{"formula": "ZnCdC2N4", "sg": "No. 166", "case": "1 + 1 superlattice", "xc": "DFT (LDA)", "electron effective mass [m_e]": 0.70}
{"formula": "B2SbP", "sg": "Pmc21", "xc": "DFT-r2SCAN", "electron effective mass [m_e]": 0.27}
{"formula": "MgCdZn2Se4", "sg": "Pmm2", "xc": "DFT-r2SCAN", "electron effective mass [m_e]": 0.14}
{"formula": "HfSiC2", "sg": "Pmc21", "xc": "DFT-r2SCAN", "remark": "doubtful", "electron effective mass [m_e]": 0.75}